Calculated properties

Si-H bond cleavage in Si(GeH3)3-H (SiGe cluster model) by aqueous HF2⁻ (3 further explicit waters, etchant at 1 mol/L, associative path) was studied in PBE0-D3(BJ)/SMD//B3LYP-D4 (remark: this method missed its lab check), where its ΔG_RC relative to isolated reactants (T = 25 °C) equals 28.6 kJ/mol, its relative Gibbs free energy of TS1 (Si-F bond forming and 2 H transfers, 25 °C, separated reactants set to zero) equals 73.9 kJ/mol, its ΔG_IM relative to the sum of the isolated reactants (adduct intermediate, T = 25 °C) equals 65.2 kJ/mol, its Gibbs energy change from the separated reactants to transition state 2 (Si–H bond scission accompanied by hydrogen transfer) at 25 °C equals 93.7 kJ/mol and its ΔG_PC relative to isolated reactants (T = 25 °C) equals -11.0 kJ/mol.

the oxidative attack of HO2⁻ on the Si–Si bond of the Si(SiH3)2(OH)–SiH3 cluster model of Si in water (1 further explicit water, etchant at 1 mol/L, multistep oxidation) was studied in PBE0-D3(BJ)/SMD//B3LYP-D4 (remark: this method missed its lab check; with so few waters the separated reactants lie too high, so the etchant seems too reactive), where its ΔG_RC relative to isolated reactants (T = 25 °C) equals -16.4 kJ/mol, its Gibbs energy of activation Δ‡G for TS1 measured from the isolated reactants (formation of the Si-O bond, 25 °C) equals 17.5 kJ/mol, its ΔG_IM relative to the sum of the isolated reactants (adduct intermediate, T = 25 °C) equals 0.8 kJ/mol and its ΔG_PC relative to isolated reactants (T = 25 °C) equals -515.1 kJ/mol.

the aqueous cleavage of the Si-O bond of Si(OH)3-OPO(OH)2 (a cluster model of phosphosilicate glass) by F⁻ (3 further explicit waters, etchant at 1 mol/L, associative path) was studied in r²SCAN-D4/SMD//B3LYP-D4 (remark: this method missed its lab check), where its ΔG_RC relative to isolated reactants (T = 25 °C) equals -42.5 kJ/mol, its activation free energy ΔG‡ from the isolated reactants to TS1 at 25 °C (H transfer with formation of the Si-F bond) equals -11.9 kJ/mol, its ΔG_IM relative to the sum of the isolated reactants (adduct intermediate, T = 25 °C) equals -45.5 kJ/mol, its Gibbs energy of the Si–O cleavage transition state (TS2) at 25 °C measured from the reactants at infinite separation equals -38.3 kJ/mol and its ΔG_PC relative to isolated reactants (T = 25 °C) equals -58.7 kJ/mol.

the oxidation of the Si–Ge bond in the SiGe cluster model SiH(SiH3)2-GeH3 by H2O2 in aqueous solution (3 further explicit waters, etchant at 1 mol/L, multistep oxidation) was studied in PBE0-D3(BJ)/SMD//B3LYP-D4 (remark: this method missed its lab check), where its ΔG_RC relative to isolated reactants (T = 25 °C) equals 31.1 kJ/mol, its ΔG_IM relative to the sum of the isolated reactants (adduct intermediate, T = 25 °C) equals 102.3 kJ/mol, its Gibbs energy of the second transition state relative to the separated reactants (Ge-O forms, Si-Ge breaks, O-O breaks and 2 H transfers, 25 °C) equals 122.9 kJ/mol and its ΔG_PC relative to isolated reactants (T = 25 °C) equals -362.2 kJ/mol.

Si-H bond cleavage in SiH2(GeH3)-H (SiGe cluster model) by aqueous HF2⁻ (3 further explicit waters, etchant at 1 mol/L, associative path) was studied in PBE0-D3(BJ)/SMD//B3LYP-D4 (remark: this method missed its lab check), where its ΔG_RC relative to isolated reactants (T = 25 °C) equals 29.5 kJ/mol, its Gibbs energy of activation Δ‡G for TS1 measured from the isolated reactants (formation of the Si-F bond, 25 °C) equals 63.7 kJ/mol, its ΔG_IM relative to the sum of the isolated reactants (adduct intermediate, T = 25 °C) equals 56.5 kJ/mol, its Gibbs energy change from the separated reactants to transition state 2 (Si–H bond scission accompanied by hydrogen transfer) at 25 °C equals 72.6 kJ/mol and its ΔG_PC relative to isolated reactants (T = 25 °C) equals -33.4 kJ/mol.

aqueous Si–H oxidation of Si(OH)F2-H with H2O2 as the oxidant (3 further explicit waters, etchant at 1 mol/L, multistep oxidation) was studied in LC-ωPBE-D3(BJ)/SMD//B3LYP-D4 (remark: this method missed its lab check), where its ΔG_RC relative to isolated reactants (T = 25 °C) equals 23.2 kJ/mol, its ΔG_IM relative to the sum of the isolated reactants (adduct intermediate, T = 25 °C) equals 43.1 kJ/mol, its ΔG(TS2) vs. separated reactants (O–H formation, Si–H and O–O scission, H transfer, 25 °C) equals 114.0 kJ/mol and its ΔG_PC relative to isolated reactants (T = 25 °C) equals -435.8 kJ/mol.

Within r²SCAN-D4/SMD//B3LYP-D4, the cleavage of the Si–O bond by aqueous OH⁻ in the Si(OH)2F-OSi(OH)3 cluster model of SiO2 (3 further explicit waters, etchant at 1 mol/L, associative path) (remark: this method missed its lab check) is found to have a ΔG_RC relative to isolated reactants (T = 25 °C) of -45.0 kJ/mol, an activation free energy ΔG‡ from the isolated reactants to TS1 at 25 °C (H transfer with formation of the Si-O bond) of -15.1 kJ/mol, a ΔG_IM relative to the sum of the isolated reactants (adduct intermediate, T = 25 °C) of -38.7 kJ/mol, a Gibbs energy of the Si–O cleavage transition state (TS2) at 25 °C measured from the reactants at infinite separation of -3.1 kJ/mol and a ΔG_PC relative to isolated reactants (T = 25 °C) of -31.1 kJ/mol.

the aqueous cleavage of the Si-O bond of Si(OH)2F-OSiH3 (a cluster model of SiO2) by OH⁻ with N(CH3)4⁺ (3 further explicit waters, etchant at 1 mol/L, its parts already together, associative path) was studied in LC-ωPBE-D3(BJ)/SMD//B3LYP-D4 (remark: this method missed its lab check), where its ΔG_RC relative to isolated reactants (T = 25 °C) equals -27.7 kJ/mol, its relative Gibbs free energy of TS1 (Si-O bond forming and 2 H transfers, 25 °C, separated reactants set to zero) equals 26.4 kJ/mol, its ΔG_IM relative to the sum of the isolated reactants (adduct intermediate, T = 25 °C) equals -27.2 kJ/mol, its Gibbs energy of the Si–O cleavage transition state (TS2) at 25 °C measured from the reactants at infinite separation equals 16.9 kJ/mol and its ΔG_PC relative to isolated reactants (T = 25 °C) equals -30.2 kJ/mol.